Calculated properties

compound; symmetry; theory; density of states within about 0.4 eV of the Fermi energy [states/eV per atom]; max. atomic spin moment m_s [μ_B]
VSe2; P-3m1; WC; 0.662; 0.204